According to r2SCAN+rVV10 with HSE06 band edges, the SiC(100) [F-43m]/SrS2(001) [I4/mcm] heterojunction has a barrier height for holes going from SiC to SrS2 of -0.85 eV and a barrier height for electrons going from SrS2 to SiC of -1.00 eV. At the r2SCAN+rVV10 with HSE06 band edges level, the Pb2ZrTiO6(100) [I4mm] [perovskite (110)]/Si(100) [Fd-3m] heterojunction shows a barrier height for holes going from Pb2ZrTiO6 to Si of -2.21 eV. At the r2SCAN+rVV10 with HSE06 band edges level, I-42d CuGaSe2(101) on I-42d ZnSiAs2(101), fit 2 (remark: this method missed its lab check) shows a barrier height for holes going from CuGaSe2 to ZnSiAs2 of -0.59 eV and a barrier height for electrons going from ZnSiAs2 to CuGaSe2 of -0.92 eV. At the r2SCAN+rVV10 with HSE06 band edges level, the BaMoO4(001) [I41/a]/Na3AgO2(001) [Ibam] heterojunction shows a barrier height for holes going from BaMoO4 to Na3AgO2 of -2.77 eV and a barrier height for electrons going from Na3AgO2 to BaMoO4 of 0.46 eV.